We ran r²SCAN+rVV10 on layered hexagonal (held flat) Al0.83Sc0.17N with Lu on 4.17% of the cation sites (stress-free, one quasi-random Al38Sc8Lu2N48 cell) and found that its effective coordination number of N is 4.5 and its mean bond length of N is 1.990 Å.
We ran r²SCAN+rVV10 on wurtzite Al0.75Sc0.25N with La on 16.7% of the cation sites ((0001) film at +3% biaxial strain, one quasi-random Al28Sc12La8N48 cell) and found that its effective coordination number of N is 3.4 and its mean bond length of N is 1.988 Å.
When Ca/Ta co-substituted GaN in the layered hexagonal phase, kept flat, with cation-site fractions of 8.33% and 4.17%, respectively (stress-free, one quasi-random Ga42Ca4Ta2N48 cell) is calculated with r²SCAN+rVV10, the effective coordination number of N is 3.6 and the mean bond length of N is 1.970 Å.
When wurtzite Al0.75Sc0.25N doped with Ca on 12.5% of cation sites and charge-compensated by vacancies on 4.17% of the N sites (stress-free, one quasi-random Al30Sc12Ca6N46 cell) is calculated with r²SCAN+rVV10, the effective coordination number of N is 3.5 and the mean bond length of N is 1.946 Å.